Within r2SCAN meta-GGA, the (10-12) surface of C40 NbSi2 (space group P6222) is found to have an E_vac − EF of 4.75 eV. In the lab, NbSi2 (P6222) shows a work function of 4.18 eV (298 K). Within r2SCAN meta-GGA, Ba₄O₁₀Sn₃ (space group I4/mmm) is found to have a magnetic moment per atom of 0.00 Bohr magnetons per atom. Within r2SCAN+rVV10, BaS₄Sn₂Sr (space group Pc) is found to have a ρ of 4.46 g cm⁻³, an energy above the lowest-energy combination of other phases of 11 meV/atom and a cohesive energy of 4.44 eV atom⁻¹. CuAu2Al2 (space group P-3m1) was studied in DFT-LDA, where its K0 equals 129 GPa.